Calculated properties

Task: estimate the LDA result for trigonal SrIrCoO6 (11-20) [No. 149] (5.1 Å thick) (remark: doubtful: it includes the strain energy of another functional's geometry).
Answer: specific surface energy 1.11 J/m^2

Q: What does PBEsol give for vanadium at the Mn position (site 3 of 3) in tetragonal La2Mn3RhP4 [No. 115] (sublattice concentration 1/9)?
A: The ΔE_sub is -0.06 eV.

Task: estimate the r²SCAN result for the (010) surface of BaAg [Pnma] (4.9 Å film) (remark: doubtful).
Answer: mean density of states in a window of roughly ±0.2 eV centred on E_F 0.469 states/eV per atom

Q: What does r²SCAN give for Cu at the Ni position (site 3 of 4) in trigonal RuNi [No. 156] (6.25% Cu substitution)?
A: The a-axis lattice constant is 2.639 Å, the c-axis lattice parameter is 16.22 Å, the ⟨d⟩ from the doped site to its 12 NNs is 2.582 Å and the relative change in volume per atom is 0.300 %.

Task: estimate the PET-OMat-S (machine-learned potential) result for monoclinic Cd2Zn4STe5 [No. 8].
Answer: bulk modulus B_0 42 GPa

Q: What does optB88-vdW give for trigonal ZrNb3Al2C2 (11-20) [No. 156] (6.3 Å thick)?
A: The mean density of states in a window of roughly ±0.2 eV centred on E_F is 0.722 states/eV per atom.

Task: estimate the AM05 result for monoclinic Y4N2Te3 (010) [No. 12] (6.1 Å thick).
Answer: calculated E_gap 0.43 eV

Task: estimate the r²SCAN result for the neutral Ti vacancy in rhombohedral TiCoPtAl [No. 160] (32-atom supercell, referenced to the pure elements).
Answer: energy of formation 3.88 eV

Task: estimate the PET-MAD-S 1.6 (machine-learned potential) result for the neutral Ir vacancy in cubic ZrIr2Zn [No. 225] (32-atom supercell, referenced to the pure elements).
Answer: energy of formation 0.71 eV

Q: What does HSE06 give for tetragonal WFe5Al4 [No. 123] (remark: doubtful: it includes the strain energy of another functional's geometry)?
A: The formation energy per atom is -0.03 eV/atom.

Task: estimate the rev-vdW-DF2 result for Pb at the As position in rhombohedral Ba2Pt6GeAs [No. 166] (sublattice concentration 1/4).
Answer: mean density of states in a window of roughly ±0.4 eV centred on E_F 0.403 states/eV per atom

Q: What does SevenNet-l3i5 (machine-learned potential) give for monoclinic ordered Sc0.4In0.4Ga0.2N [No. 12]?
A: The mean atomic volume is 11.9 Å^3/atom.